DFT results

- VRhPt2 (P4/mmm): r2SCAN ε2^inter(3 eV) 22, ε2^inter(5 eV) 5.8
- HoSrCsCl6 (P312): HSE06 (remark: 4f levels left out) calculated bandgap 7.01 eV
- ZrMg2 (C2/m): r2SCAN shortest Zr–Zr bond length 3.00 Å, shortest Mg–Mg bond length 3.01 Å
- Sc3MgNi4 (R-3m): r2SCAN maximum ρλ over the transport axes 9.10 ×10⁻¹⁶ Ω m²
- MnRhIrO6 (P-31c): r²SCAN+U magnitude of the Mn spin magnetic moment with spin-orbit coupling 3.69 Bohr magnetons, magnitude of the Rh spin magnetic moment with spin-orbit coupling 0.45 Bohr magnetons, magnitude of the Ir spin magnetic moment with spin-orbit coupling 0.75 Bohr magnetons, magnitude of the O spin magnetic moment with spin-orbit coupling 0.22 Bohr magnetons, net spin magnetic moment including spin–orbit interaction 1.17 μB per formula unit
- Sr3Cu2Al7 (R-3m): r2SCAN G 46.3 GPa, Young's modulus 112 GPa, Poisson's ratio σ 0.21, density ρ 3.86 g/cm^3, bulk modulus −V(∂P/∂V) 63.0 GPa, elastic anisotropy (universal index) 0.05
- Sc5Pd4In (P4/mmm): r2SCAN average net Bader charge per Sc atom 1.56 e, average net Bader charge per Pd atom -1.64 e, average net Bader charge per In atom -1.22 e
- needle-like HfSrSe3: r²SCAN+rVV10 average net Bader charge per Sr atom 1.53 e, average net Bader charge per Hf atom 2.11 e, average net Bader charge per Se atom -1.21 e
- PaLaRa2O6 (Fm-3m): r2SCAN highest-frequency O NQR line 0.587 MHz
- ScB3O6 (C2): r2SCAN hole mass parallel to the c-axis 1.5 m_e, mh* (∥ b) 3.2 m_e, mh* normal to the bc plane 3.8 m_e
- PuY3Tl4Te8 (R-3m): r²SCAN+rVV10 net magnetic moment μ 0.00 μB per atom
- HfMgLa2 (P4/mmm): r2SCAN CIE 1976 lightness 86, CIELAB red-green coordinate a* 0.00, CIELAB yellow-blue coordinate b* 5, C* (CIELAB color) 5
- NaBrO2·3H2O (P-1): r²SCAN + SOC spin splitting ΔEVB 0.00 meV, spin-splitting coefficient αVB 0.00 eV Å, SOC-induced conduction-band spin splitting 0.00 meV, conduction band spin splitting parameter αc 0.00 eV Å
- In4AuNi2 (R-3m): r2SCAN G 27.9 GPa, Young's modulus 76.0 GPa, Poisson's ratio σ 0.36, density ρ 9.32 g/cm^3, bulk modulus −V(∂P/∂V) 91.9 GPa, elastic anisotropy (universal index) 0.73
- C16H18ClN3O (P-1): r²SCAN+rVV10 volume per atom 9.0 Å³ per atom
- Sr2ZrTiO6 (I4/m): r2SCAN average volume of strontium atoms by Bader partitioning 16.1 Å³, average volume of zirconium atoms by Bader partitioning 9.7 Å³, average volume of titanium atoms by Bader partitioning 6.7 Å³, average volume of oxygen atoms by Bader partitioning 13.4 Å³